Simulation summary

Q: What does r2SCAN+U give for O2SrTi [P4mm]?
A: The magnetic moment is 0.0 μB per atom.

Task: estimate the DFT (PBEsol) result for C4CrNb4 [I4/m].
Answer: magnetic moment 0.0 μB per atom

Q: What does DFT (r2SCAN) give for GeSn3 [Pmma]?
A: The magnetic moment is 0.0 μB per atom.

Q: What does hybrid DFT (HSE06) give for wurtzite zinc(II) selenide [P6_3mc]?
A: The magnetic moment is 0.0 μB per atom.